DFT results

Crystal & Symmetry & Method & Result \\
\hline
LaBrClF & #160 & r2SCAN+SOC & valence split off energy 0.46 eV; valence spin splitting 15 meV; valence spin splitting coefficient α 0.17 eV Å \\
GaSe$_2$ & #2 & GW (G₀W₀@r2SCAN) & calculated least direct gap 1.80 eV; quasiparticle weight at valence top 0.76; quasiparticle weight at conduction bottom 0.79; calculated band gap with spin-orbit coupling 1.77 eV; calculated least direct gap with spin-orbit coupling 1.79 eV \\
lithium tin ruthenium oxide Li₄SnRuO₆ & C2 & r2SCAN & nearest neighbours (Ru–O) 1.98 Å; nearest neighbours (Li–O) 2.05 Å; nearest neighbours (Sn–O) 2.06 Å \\
Au$_2$InAl$_3$ & #115 & r2SCAN & states at Fermi level with spin-orbit coupling 0.27 per eV per atom \\
Pd$_2$Au$_3$In$_2$ & #12 & r2SCAN & unscreened plasma energy of free electrons 7.14 eV; least unscreened plasma energy over polarisations 6.25 eV; plasmonic quality −ε1/ε2 at 633 nm 0.91; sunlight absorbed by an opaque piece 29 %; daylight through a 10 nm film 36 %; width of hyperbolic range 0.00 eV \\
MnPd$_3$In$_2$ & #123 & r2SCAN & field gradient Vzz (Mn) 1.77 ×10²¹ V/m²; field gradient's asymmetry (Mn) 0.00; quadrupole coupling size (Mn) 14.1 MHz; highest NQR line (Mn) 4.23 MHz; field gradient Vzz (In) -2.04 ×10²¹ V/m²; field gradient's asymmetry (In) 0.00 \\
Ca2B2O5 & P-1 & HSE06 & calculated band gap 6.53 eV \\
C8H18N2NiP2S2 & P21/c & r2SCAN+rVV10 & mean Bader basin volume (N) 17.1 Å³; mean Bader basin volume (H) 6.6 Å³; mean Bader basin volume (Ni) 13.0 Å³; mean Bader basin volume (C) 12.1 Å³; mean Bader basin volume (P) 10.2 Å³; mean Bader basin volume (S) 30.7 Å³ \\